Simulation summary

When the Y–Zr complex (YAl–ZrAl) in sapphire (aluminium oxide) (lowest formation energy configuration for each q) is calculated with DFT-r2SCAN (remark: the supercell may bias an open shell's anisotropy; not checked against measurements), the lowest eigenvalue of the elastic dipole tensor in charge state 0 (positive for lattice expansion) is 29.8 eV, the intermediate eigenvalue of the elastic dipole tensor in charge state 0 (positive for lattice expansion) is 47.8 eV and the largest principal value of the elastic dipole tensor in charge state 0 (positive for lattice expansion) is 47.8 eV. When Ga on Si's site next to interstitial Li in alpha-quartz SiO2 [P3221] (in its lowest form at each charge) is calculated with DD-r²SCAN (remark: the supercell may bias an open shell's anisotropy; not checked against measurements), the lowest eigenvalue of the elastic dipole tensor in charge state +1, with the Fermi level at the VBM (positive for lattice expansion) is -0.9 eV, the intermediate principal value of the elastic dipole tensor (positive = expansive) for charge state +1, Fermi level at the VBM is 3.7 eV and the largest principal value of the elastic dipole tensor in charge state +1 with the Fermi level at the VBM (positive for lattice expansion) is 5.7 eV. We ran DFT-r2SCAN on the La–Si complex (LaHf–SiHf) in polar orthorhombic hafnium dioxide [Pca2_1] (lowest formation energy configuration for each q) (remark: not checked against measurements) and found that its lowest eigenvalue of the elastic dipole tensor in charge state -1, with the Fermi level at the VBM (positive for lattice expansion) is 17.7 eV, its intermediate principal value of the elastic dipole tensor (positive = expansive) for charge state -1, Fermi level at the VBM is 23.2 eV and its largest principal value of the elastic dipole tensor in charge state -1 with the Fermi level at the VBM (positive for lattice expansion) is 27.6 eV. When the Mg–Sn complex (MgGa–SnGa) in GaN (gallium(III) nitride) (lowest formation energy configuration for each q) is calculated with DD-r²SCAN (remark: not checked against measurements), the lowest eigenvalue of the elastic dipole tensor in charge state 0 (positive for lattice expansion) is 9.8 eV, the intermediate eigenvalue of the elastic dipole tensor in charge state 0 (positive for lattice expansion) is 12.6 eV and the largest principal value of the elastic dipole tensor in charge state 0 (positive for lattice expansion) is 12.6 eV. When the N–S complex (NC–SC) in 4H-silicon carbide [P6_3mc] (lowest formation energy configuration for each q) is calculated with DD-r²SCAN (remark: the pair may not be bound; not checked against measurements), the lowest eigenvalue of the elastic dipole tensor in charge state +2, with the Fermi level at the VBM (positive for lattice expansion) is 5.3 eV, the intermediate principal value of the elastic dipole tensor (positive = expansive) for charge state +2, Fermi level at the VBM is 13.3 eV and the largest principal value of the elastic dipole tensor in charge state +2 with the Fermi level at the VBM (positive for lattice expansion) is 15.0 eV. When the F–Ge complex (FO–GeZr) in monoclinic zirconium oxide [P2_1/c] (lowest formation energy configuration for each q) is calculated with DD-r²SCAN (remark: not checked against measurements), the lowest eigenvalue of the elastic dipole tensor in charge state +1, with the Fermi level at the VBM (positive for lattice expansion) is -8.5 eV, the intermediate principal value of the elastic dipole tensor (positive = expansive) for charge state +1, Fermi level at the VBM is -6.8 eV and the largest principal value of the elastic dipole tensor in charge state +1 with the Fermi level at the VBM (positive for lattice expansion) is 5.5 eV. When Mg on Al's site next to Ti on Al's site in wurtzite AlN [P63mc] (in its lowest form at each charge) is calculated with HSEsol (remark: not checked against measurements), the lowest eigenvalue of the elastic dipole tensor in charge state 0 (positive for lattice expansion) is 5.9 eV, the intermediate eigenvalue of the elastic dipole tensor in charge state 0 (positive for lattice expansion) is 11.3 eV and the largest principal value of the elastic dipole tensor in charge state 0 (positive for lattice expansion) is 11.3 eV.